When orthorhombic magnesium silicon nitride (space group #33) is calculated with DD-RSH-CAM, the calculated DD-RSH-CAM minimum direct gap minus fundamental gap is 0.46 eV.
We ran DFT (r2SCAN) on Sc3AsN (space group Cmcm) and found that its shear modulus μ is 87 GPa and its Young's modulus E is 209 GPa.